PBEsol ΔSCF on r²SCAN+rVV10 geometries run on clean Si(100)-p(2×2) with buckled dimers, surface Si atom (bonded to 3 Si, and to N of the adsorbate; 0.2 Å below the adsorbate-free surface's top heavy atom) beside intact adsorbed SiMe3(NHSiMe3), surface coverage 0.85 nm⁻² (remark: its lab check passed, but had no case like this; at best metastable, as a reacted form is lower) finished: BE(Si 2p3/2) relative to E_vac of the surface prior to adsorption (single-line experimental calibration) = 105.14 eV, Si 2p3/2 core-level shift with respect to the substrate line = 0.80 eV